Calculated properties

We ran WC on Si4 Ta2 Ti1 V1 in Pmm2, #25 ([010], [001] shear strain component = +4.5%) and found that its N(E) within ~0.2 eV of E<sub>F</sub> is 0.479 states/eV per atom.
When GeSi3 in P3m1 is calculated with DFT (LDA), the arithmetic mean of the Voigt and Reuss shear moduli is 63.29 GPa, the E<sub>VRH</sub> is 154.3 GPa, the elastic stiffness constant C<sub>11</sub> is 186.6 GPa, the elastic stiffness constant C<sub>12</sub> is 51.03 GPa and the elastic stiffness constant C<sub>13</sub> is 33.43 GPa.